LBO (lithium triborate) | DFT-r2SCAN | vibrational free energy (50 K) 124 meV/atom | vibrational free energy (100 K) 124 meV/atom | vibrational free energy (200 K) 119 meV/atom | vibrational free energy (298 K) 111 meV/atom | vibrational free energy (600 K) 59 meV/atom | vibrational free energy (1000 K) -56 meV/atom